DFT results

Formula  Space group  Case  measured  Method  Remark  Result
NiNb  P4/mmm  -  -  r2SCAN meta-GGA  -  DOS near E_F (about ±0.2 eV) 0.904 states/eV per atom; average electron speed at the Fermi level 4.418 10⁵ m/s; direction-averaged ω_p 6.707 eV; Drude plasma frequency for light polarized in the basal plane 6.836 eV; c-axis Drude plasma frequency 6.443 eV; direction-averaged ρλ 6.123 10⁻¹⁶ Ω m²
HfW2TiSi4  Pm  -  -  GGA-PBEsol  -  DOS near E_F (about ±0.2 eV) 0.349 states/eV per atom; Hill-averaged shear modulus G_H 105.8 GPa; aggregate Young's modulus Y (VRH) 267.8 GPa; ν_VRH 0.266; polycrystalline longitudinal sound velocity 5.795 km/s; polycrystalline shear wave velocity 3.274 km/s
Mg₂Si₃GeO₁₀  P1̄  -  -  GGA-PBEsol  -  bulk modulus B_0 166 GPa
antiperovskite Mn3ZnN  Pm-3m  -  -  GGA-PBEsol  doubtful: two programs disagree under PBEsol  magnetic moment 0.7 Bohr magnetons per atom
SiAsS  P1̄  -  -  DFT-LDA  doubtful: it relaxed to a cell whose proportions differ from the given one's by over 8%  Hill-averaged shear modulus G_H 17.94 GPa; aggregate Young's modulus Y (VRH) 44.28 GPa; ν_VRH 0.234
W₂SiP  P4mm  -  -  PET-OMat-S (machine-learned potential)  -  formation energy per atom -0.3 eV per atom
PtK₂S₂  Cmc2₁  2 GPa  -  r2SCAN meta-GGA  -  total (electronic + ionic) dielectric constant 8
ZrV₃S₅Te₃  P3m1  using the Hf₃ZrS₅Te₃ cell parameters  -  r2SCAN meta-GGA  -  DOS near E_F (about ±0.4 eV) 0.606 states/eV per atom; degree of spin polarisation around E_F 71.67 %; maximum local spin moment 1.623 Bohr magnetons
Mo₂NbHf  Pm  using the TiNbMo₂ cell parameters  -  r2SCAN meta-GGA  -  theoretical bandgap energy 0.0 eV
1T-NbTe₂  P3̄m1  -  NbTe2 (phase not stated): band gap = 0 eV (metallic, no gap)  rSCAN  -  theoretical bandgap energy 0.0 eV
TaBa₂S₂Se₂  I4/mmm  -  -  PET-OMat-S (machine-learned potential)  without LO-TO splitting  highest Γ-point phonon frequency 351 cm-1
Y₂La₃Mg  P4/mmm  -0.75% strain applied along the [110] axis  -  r2SCAN meta-GGA  doubtful: it relaxed to a cell whose proportions differ from the given one's by over 8%  atomic volume 34 Å³ per atom
Cs₂SCl₄IBr  I4mm  -  -  TM  -  atomic volume 31 Å³ per atom
emplectite (BiCuS₂)  -  -  -  r2SCAN meta-GGA  -  longest Bi bond length in the first coordination shell 2.674 Å
SnGe₃SeTe₃  Pm  -  -  rVV10  -  formation energy per atom -0.2 eV per atom
ordered Cd₀.₂₅Hg₀.₇₅Te  I4̄2m  1 GPa  -  r2SCANh  -  theoretical bandgap energy 0.4 eV